Calculated properties

Crystal & Symmetry & Functional & Remark & Enthalpy of mixing ΔH$_{mix}$ from the P6/mmm end members LaPd$_{3}$Ni$_{2}$ and LaCu$_{3}$Ni$_{2}$ [meV atom⁻¹] \\
\hline
orthorhombic La$_{2}$Cu$_{3}$Pd$_{3}$Ni$_{4}$ & Cmmm & SCAN+rVV10 & doubtful: it includes the strain energy of another functional's geometry & -23.72 \\